Q: What does r2SCAN meta-GGA give for an In atom (bonded to 5 O; 3.91 Å from the defect) at an O vacancy (charge 0; the missing O was bonded to 2 In, 1 Ga and 1 Zn; nearest metals In at 1.4 Å, Ga at 1.6 Å, In at 2.5 Å, Zn at 2.6 Å and Ga at 3.7 Å) in amorphous multicomponent oxide with In, Ga and Zn cations in a mole ratio of 1:3:2 (remark: such values missed their lab check, which had only other elements; a learned potential made the glass; the sign means little, as η is near 1)?
A: The ¹¹⁵In nuclear quadrupole coupling constant (C_Q) is 263 MHz and the electric field gradient asymmetry parameter is 0.96.

Q: What does DFT-LDA give for an antiparallel bilayer of CdI2-type ZnCl2 on H-MoTe2 in AbA CbA stacking (stacking notation starts at the bottom, capitals mark anions, common in-plane lattice imposed on the layers) (remark: not checked against measurements)?
A: The energy relative to AbA BaC stacking is 10.47 meV per unit cell, the interlayer gap Δz between the interfacial atomic planes is 3.334 Å, the out-of-plane potential difference (top minus bottom, in vacuum) is 146.8 mV, the rigid-layer shear mode frequency is 12.9 cm-1 and the interlayer breathing mode of rigid layers is 27.7 cm-1.